First-principles data

According to r2SCAN molecular dynamics, one impact of a neutral 50 eV Ar atom on β-Si3N4(0001) with 6.0 F per nm² and 6.0 NH per nm² (normal incidence, impact parameters 0.15 Å to H (0.7 Å above the surface) and 0.52 Å to N (0.2 Å below), slab at 0 K, depth measured from the topmost host atom, positive inward) (remark: one trajectory, not a mean) has a kinetic energy of the target slab 24.1 fs into the simulation of 14.60 eV, a kinetic energy of the target slab 31.7 fs into the simulation of 16.98 eV, a kinetic energy of the target slab 76.2 fs into the simulation of 8.18 eV, a kinetic energy of the target slab 139 fs into the simulation of 8.64 eV, a kinetic energy of the target slab 185.4 fs into the simulation of 10.68 eV and a kinetic energy of the target slab 212.6 fs into the simulation of 10.41 eV.
According to DFT (r2SCAN), an H atom (neighbours Zn at 1.67 Å (which has 3 O), In at 2.18 Å (4 O); nearest O at 2.84 and 2.90 Å) at an O vacancy holding two H (charge +2; as one H on metal and a hydroxyl; the missing O was bonded to 2 In and 1 Zn; nearest metals Zn at 1.8 Å, In at 2.2 Å, In at 2.5 Å, In at 3.4 Å and In at 3.4 Å) in amorphous In-Zn oxide (In:Zn = 5:1) (remark: such values missed their lab check, which had only other elements; a learned potential made the glass) has a nuclear quadrupole coupling constant C_Q of ²H of 0.041 MHz and an EFG asymmetry parameter η of 0.56.
At the DFT (r2SCAN) level, N on O's site next to Si on Hf's site in HfSiO4 (space group I41/amd) (charge +1, atom: Si with 5 O at 1.82 to 1.93 Å, 1 N at 1.86 Å and 1 Si at 2.63 Å, part of the defect) shows a ground-state Bader charge of Si of 3.19 e and a Si Bader charge variation ΔQ with respect to the perfect lattice of 0.00 e.
According to DFT (r2SCAN), an isolated [001] nanowire with a diameter of 0.93 nm, made of orthorhombic zirconium disilicide (space group Cmcm, #63) (wire stoichiometry Zr5Si10, 15 atoms in the 1D unit cell) (remark: partly reconstructed from the ideal cut; magnetic here, unlike the bulk, perhaps spuriously) has an average relaxation-induced bond strain with respect to the ideal as-cut geometry of -0.4 % and a greatest width of the nanowire between atomic centres of 8.6 Å.